Calculated properties

Calculations on the (F_O–Zn_Al) defect complex in corundum (aluminum(III) oxide) (charge +1, spin 1/2, about C1 symmetry, nucleus: O with 3 Al at 1.88 to 1.89 Å and 1 Zn at 2.17 Å, 2.57 Å from the atom with the most spin) with PBEsol on HSE06 geometries yield an isotropic hyperfine parameter a for ¹⁷O of -10.3 MHz, a ¹⁷O dipolar hyperfine coupling T (A∥ = a_iso + 2T) of -12.1 MHz, an eQV_zz/h at the ¹⁷O nucleus of 2.64 MHz and a spin density integrated over the atom's Voronoi cell of 0.074 electrons.
With r2SCAN on HSE06 geometries, we obtain for the (C_O–Zr_Hf) defect complex in HfO2 (hafnium(IV) oxide) (No. 29) (charge +1, spin 1/2, on the O site with 4 Hf at a mean 2.18 Å, about C1 symmetry, nucleus: O with 2 Hf at 2.03 to 2.08 Å and 1 Zr at 2.24 Å, 2.56 Å from the atom with the most spin) (remark: the electron may be partly the host's own; in a test radical the isotropic part was over 25% off the all-electron value) an isotropic hyperfine parameter a for ¹⁷O of -22.4 MHz and a ¹⁷O dipolar hyperfine coupling T (A∥ = a_iso + 2T) of -6.65 MHz.